Calculated properties

low-density amorphous InGaZnO4 (5.53 g/cm³), O atom (bonded to 3 In and 1 Zn at 2.00 to 2.49 Å), sample 1, generated by quenching, no defect introduced; HSE06 on r2SCAN geometries (remark: such values missed their lab check; a learned potential made the glass); ¹⁷O C_Q: -2.65 MHz